Computed values

With RPBE//rev-vdW-DF2, we obtain for the reaction Al(N(CH3)2)2(iPr-amd)* → Al(N(CH3)2)(iPr-amd)* + N(CH3)2* on Al/Ni-terminated NiAl(110) (iPr-amd: N,N'-diisopropylacetamidinate) (remark: this method puts whole depositions too far uphill) a reaction energy E_rxn, non-interacting separate adsorbates of -0.41 eV.
Calculations on rutile TiO2 with 2 B for Ti and 1 O vacancy in 12 formula units (lowest arrangement found, stress-free, space group P1, the ideal rutile cell's axes a ≤ b) with PBEsol on r2SCAN+rVV10 geometries (remark: not checked against measurements; the rutile cell is partly reconstructed; the rutile cell can't hold a distortion that may lower it) yield a ⟨Z*aa⟩ of O of -2.72 e, a ⟨Z*bb⟩ of O of -2.70 e and a Born effective charge along c averaged over all O ions of -3.09 e.
Calculations on a cluster of 4 W atoms on bare CoSi2(111) ending in Si-Co-Si (lowest total energy among the structures sampled, no cluster-surface reaction) with RPBE (remark: the same calculation in r2SCAN+rVV10 missed its lab check; rests on an intact structure that is metastable against reacting with the surface) yield a cluster binding energy per atom vs. separated adatoms on the surface (positive = bound) of -0.50 eV, an E_(N−1) + E1 − EN (adsorbed clusters and isolated adatom) of 0.19 eV, a formation energy per metal atom (reference: bulk metal) of 1.29 eV and an E_bind per atom, free-atom reference (positive = stable) of 6.37 eV.
With transition-state theory on r2SCAN+rVV10, we obtain for (1-ethyl-1,4-cyclohexadiene)(ethylbenzene)ruthenium adsorbed on a-HfO2 (6.7 OH/nm²) (10 Pa gas pressure, 1.19 nm² cell) (remark: not checked against measurements; crowded by its periodic images; one patch of a glass that a learned potential made) a log10(equilibrium coverage) of the molecularly adsorbed species at 250 °C, as a fraction of sites and with reactions neglected of -2.5.
Calculations on HCl adsorbed on bare cubic TaN(100), distorted (coverage 0.65 per nm², reacted: split into Cl (on Ta) and H (on Ta), 1 Cl-H bond opened) with r2SCAN+rVV10 (remark: the thin slab distorts; the surface is metastable, as it has a lower form) yield a Σq_Bader over the original adsorbate atoms of -1.14 e and an adsorption-induced work function change of 0.63 eV.
Calculations on the reaction CH3C(CH2)CHC(CH2)(CH3)O* → dmpd* + O* on Ru(10-15) (dmpd: 2,4-dimethylpentadienyl) with r2SCAN+rVV10//rev-vdW-DF2 (remark: not checked against measurements) yield a reaction energy E_rxn, non-interacting separate adsorbates of -1.97 eV.
Calculations on a vacuum-separated Hf0.5Zr0.5O2 (010) slab containing 4 cation planes and constructed from the non-centrosymmetric orthorhombic structure (space group Pca2_1) (polar axis c, Hf and Zr in alternate planes, in-plane lattice relaxed, with areas as cut, bare) with PBEsol on r2SCAN+rVV10 geometries (remark: not checked against measurements) yield a surface energy σ (mean of both faces) of 1.8 J/m2, an energy with respect to the bulk monoclinic (P21/c) phase of 785.2 meV per cation, a ΔE_bulk of the parent phase relative to the m-phase (P21/c) of 55.2 meV per cation and a vacuum-level difference ΔE_vac between the two sides (absolute value) of 0.00 eV.
With r2SCAN + a Boltzmann size-effect model, we obtain for CrB-type vanadium monoboride ((010)-oriented single crystal, current direction [001], completely diffuse boundary scattering at the surfaces) (remark: not checked against measurements; its bulk resistivity comes from a calculation that missed its lab check) a resistivity at 295 K for a film thickness of 5 nm of 19.9 μΩ·cm, a resistivity at 295 K for a film thickness of 10 nm of 14.7 μΩ·cm and a resistivity at 295 K for a film thickness of 20 nm of 11.8 μΩ·cm.
With LAK on r2SCAN geometries, we obtain for an In atom (neighbours O at 2.08, 2.10, 2.16, 2.20 and 2.25 Å; nearest metal Ga at 2.92 Å; 5.0 Å from the defect) at an O vacancy (charge +1; the missing O was bonded to 3 In; nearest metals In at 1.9 Å, In at 2.0 Å, In at 2.2 Å, Zn at 3.1 Å and In at 3.2 Å) in amorphous form of InGaZnO4 (remark: not checked against measurements; a learned potential made the glass; it may ionize in a larger cell; the isotropic part lacks core polarization; this form is never the stable one in HSE06) an a_iso(¹¹⁵In) of 118 MHz, a smallest-magnitude eigenvalue of the In-115 hyperfine matrix of 116 MHz, an intermediate-magnitude principal value of the ¹¹⁵In hyperfine tensor of 116 MHz and a ¹¹⁵In hyperfine coupling tensor principal component (largest in magnitude) of 122 MHz.
With RPBE-D3//r2SCAN+rVV10, we obtain for GaMe2Cl adsorbed on hydroxylated α-Al2O3(0001), with 15.3 bridging OH per nm² (molecular adsorption, coverage 0.73 nm⁻²) (remark: not checked against measurements; counts from the monomer, though the vapour can be largely dimers) a ΔE_ads (negative means binding) of -1.29 eV.
With DFT (r2SCAN), we obtain for Al migration by the vacancy mechanism in C54 TiSi2 (space group Fddd) (path: the lowest for long-range travel within one plane, on Ti's site, paired with a vacancy of Ti) (remark: not checked against measurements) a migration energy barrier of 4.05 eV.
With HSE06 + one-dimensional multiphonon theory, we obtain for a Be_C center in 4H-carborundum (C_k site, net magnetic moment 2 μB when the charge is 0 and 1 μB when it is -1) (remark: the same atoms are lower as another defect; the spin is unsure; the carrier changes its orbital on the way; from an extrapolated curve; other routes probably dominate; such values missed their lab check badly, and real capture can be far faster) a direct multiphonon electron capture cross-section at 300 K, charge state 0 of 2.7e-20 cm², a direct multiphonon electron capture cross-section at 150 K, charge state 0 of 1.7e-20 cm², a direct multiphonon electron capture cross-section at 450 K, charge state 0 of 6.5e-20 cm², a Cn (300 K, direct multiphonon capture, defect charge q = 0 before capture) of 5.3e-13 cm³/s, an activation energy of the electron capture cross-section near 300 K, charge state 0 of 0.04 eV and a σp (direct multiphonon, 300 K, q = -1) of 2.2e-19 cm².
Calculations on LuNiGa (space group Pnma, #62) (DFT-r2SCAN optimised structure, b0 < a0 < c0) with hybrid DFT (HSE06) yield a ballistic conductance per unit area across the (001) plane of 0.353 ×10¹⁵ S/m², a ballistic conductance per unit area across the (100) plane of 0.500 ×10¹⁵ S/m², a ballistic conductance per unit area across the (010) plane of 0.572 ×10¹⁵ S/m², a ballistic conductance per unit area across the (110) plane of 0.570 ×10¹⁵ S/m², a ballistic conductance per unit area across the (101) plane of 0.468 ×10¹⁵ S/m² and a ballistic conductance per unit area across the (011) plane of 0.528 ×10¹⁵ S/m².
Calculations on a Si dangling bond (backed by two Si and one Ge, a centre of the Pb family) near the interface of SiO2/Si0.75Ge0.25(001) interface with the Si0.75Ge0.25 strained to Si (0.9 Å into the Si0.75Ge0.25 from interface 1, total charge 0, reaction: Si-H + H2O → Si-OH + H2) with DFT (r2SCAN) (remark: one path at one site in one model; an end point may not be fully relaxed; not checked against measurements) yield a reverse reaction barrier of 1.81 eV.
Calculations on an extra Ru atom in amorphous Ga2O3 (charge +3, mean over cells) with DFT (r2SCAN) (remark: not checked against measurements; a learned potential made the glass; a saddle is unconfirmed; a lower path may be missing) yield an energy barrier to migrate 10 Å from the most stable site of 4.54 eV.
Calculations on the reaction NHN* → N2* + H* on W(110) with r2SCAN+rVV10//rev-vdW-DF2 (remark: the same calculation in rev-vdW-DF2 missed its lab check) yield an activation energy from the adsorbed reactant of 1.24 eV.